Crystal, System, Functional, Remark, W-Ge bond length (4 nearest Ge atoms) [Å], W–Ge bond-stretching force constant (4 nearest Ge neighbours) [eV/Å²]
alpha-germanium, "W_Ge center, charge-neutral, N↑ − N↓ = 2", r2SCAN, -, 2.48, 9.8
zinc-blende Ge₀.₅Si₀.₅, "W_Si center, ordered structure, neutral charge state, 2 unpaired electrons", HSE06, "from a small supercell, whose images affect the defect strongly", 2.48, 10.3